Simulation summary

r2SCAN+rVV10 run on O-covered Ir(111) (0.25 ML, fcc sites, 2×2), N atom (bonded to 3 Ir of the surface) of adsorbed atomic N, coverage 0.98 per nm² finished: shortest N–Ir bond length to the surface = 1.92 Å, length of the longest bond from nitrogen to surface iridium = 1.99 Å, vertical offset Δz from the highest non-H atom of the pre-adsorption surface = 0.1 Å